DFT results

Formula & Space group & Theory & Result \\
\hline
trigonal Gd₂ONH & P3m1 & r²SCAN & computed minimum direct energy gap 2.47 eV \\
orthorhombic KNaS & Pnma & HSE & computed minimum direct energy gap 3.70 eV \\
cubic PtIn₂Cl₆ & Fm3̄m & HSE & computed minimum direct energy gap 1.73 eV \\
trigonal MgBe₂N₂ & P3̄m1 & HSE & computed minimum direct energy gap 6.55 eV \\
monoclinic K₂CeBr₆ & C2/m & HSE & computed minimum direct energy gap 2.67 eV \\
orthorhombic Ba₂TaO₃N & Cmme & r²SCAN & computed minimum direct energy gap 1.39 eV \\
KTl2GaF6 & Fm-3m & HSE & computed minimum direct energy gap 5.93 eV; volumetric mass density 5.96 g/cc; decomposition energy (negative if stable) 1 meV/atom \\
trigonal Li₂TiSe₂ & P3̄m1 & HSE & computed minimum direct energy gap 2.41 eV \\